## Fe8Co2Ga in C2/m, (40-3) surface
r²SCAN results
γ<sub>surf</sub>: 2.41 J/m^2

## (11-1) Ba<sub>4</sub>BiInO<sub>8</sub> surface in C2/m
r²SCAN results
γ<sub>surf</sub>: 0.81 J/m^2

## Cu2CdSnSe2S2 in C2, (100) surface
r2SCAN+rVV10 results
remark: may be polar
γ<sub>surf</sub>: 0.98 J/m^2

## (0001) ScHf surface in P-6m2
r²SCAN results
γ<sub>surf</sub>: 1.62 J/m^2

## CdZnGe2P4 in I-4, (103) surface
r2SCAN+rVV10 results
remark: may be polar
γ<sub>surf</sub>: 0.99 J/m^2

## (001) MgHg<sub>4</sub>Te<sub>5</sub> surface in I-4m2
r2SCAN+rVV10 results
remark: may be polar
γ<sub>surf</sub>: 1.04 J/m^2

## Bi2IrO6 in P42/mnm, (101) surface
r²SCAN results
γ<sub>surf</sub>: 0.52 J/m^2

## ThAl2 in Fd-3m, (211) surface
r²SCAN results
γ<sub>surf</sub>: 1.28 J/m^2

## (001) stannite Cu<sub>2</sub>BeSnS<sub>4</sub> surface
r²SCAN results
γ<sub>surf</sub>: 0.52 J/m^2

## (112) Zn<sub>2</sub>SiSe<sub>4</sub> surface in I-4
r2SCAN+rVV10 results
γ<sub>surf</sub>: 0.68 J/m^2

## (001) Zr<sub>3</sub>FeN surface in Cmcm
r²SCAN results
γ<sub>surf</sub>: 1.98 J/m^2

## (112) Sr<sub>2</sub>MgWO<sub>6</sub> surface in I4/m
r²SCAN results
remark: perhaps lowered by a distortion
γ<sub>surf</sub>: 1.22 J/m^2

## B2 YMg in Pm-3m, (110) surface
r²SCAN results
γ<sub>surf</sub>: 1.05 J/m^2

## Ag2HgGeTe3S in Cm, (001) surface
r²SCAN results
γ<sub>surf</sub>: 0.23 J/m^2

## (11-20) CuNbO<sub>3</sub> surface in R3c
r2SCAN+U results
γ<sub>surf</sub>: 0.99 J/m^2

## (21-30) D019 Ni<sub>3</sub>In surface
r²SCAN results
γ<sub>surf</sub>: 1.54 J/m^2

## (110) Sc<sub>4</sub>IrIn<sub>3</sub> surface in P4/mmm
r2SCAN+rVV10 results
γ<sub>surf</sub>: 1.36 J/m^2

## (100) Ba<sub>3</sub>Al<sub>3</sub>N<sub>5</sub> surface in P-1
r²SCAN results
γ<sub>surf</sub>: 0.64 J/m^2

## (100) LuPd<sub>2</sub>Si surface in Pnma
r²SCAN results
γ<sub>surf</sub>: 1.69 J/m^2

## (100) Sc<sub>3</sub>NS<sub>3</sub> surface in Pnma
r²SCAN results
γ<sub>surf</sub>: 0.41 J/m^2

## Cr2UO6 in P-31m, (2-1-12) surface
r²SCAN results
γ<sub>surf</sub>: 1.50 J/m^2

## Tl2Cu2SnTe4 in Fmm2, (010) surface
r²SCAN results
remark: may be polar
γ<sub>surf</sub>: 0.32 J/m^2

## Rb5Sb2P2 in C2/m, (100) surface
r²SCAN results
remark: perhaps lowered by a distortion
γ<sub>surf</sub>: 0.20 J/m^2

## (11-20) Cr<sub>2</sub>Te<sub>3</sub> surface in P-31c
r²SCAN results
γ<sub>surf</sub>: 0.59 J/m^2

## (061) SrZn<sub>4</sub>Ge<sub>2</sub> surface in Cmmm
r²SCAN results
γ<sub>surf</sub>: 0.65 J/m^2

## (401) Ba<sub>2</sub>Al surface in C2/m
r2SCAN+rVV10 results
γ<sub>surf</sub>: 0.41 J/m^2

## (10-10) Mg<sub>6</sub>Se<sub>5</sub>S surface in P31m
r²SCAN results
γ<sub>surf</sub>: 0.52 J/m^2

## AcIr2In2 in P4/nmm, (101) surface
r2SCAN+rVV10 results
γ<sub>surf</sub>: 1.41 J/m^2

## (110) Cs<sub>3</sub>BAs<sub>2</sub> surface in C2/c
r²SCAN results
γ<sub>surf</sub>: 0.19 J/m^2

## Mg2In7 in P-31m, (0001) surface
r²SCAN results
γ<sub>surf</sub>: 0.48 J/m^2

## (112) Mn<sub>3</sub>Fe surface in P4/mmm
r²SCAN results
γ<sub>surf</sub>: 2.13 J/m^2

## (10-10) WRh<sub>3</sub> surface in P6<sub>3</sub>/mmc
r²SCAN results
γ<sub>surf</sub>: 2.60 J/m^2